[r²SCAN+rVV10] Ag-doped antipolar orthorhombic Pbca Hf0.5Zr0.5O2 with 6.25% Ag on the cation sites and 4.69% charge-compensating O vacancies on the O sites, unstressed, disorder represented by a single Hf15Zr15Ag2O61 quasirandom cell (remark: not checked against measurements): shortest cell edge in the pseudocubic setting = 4.999 Å, median of the three pseudocubic lattice parameters = 5.112 Å, maximum pseudocubic lattice parameter = 5.239 Å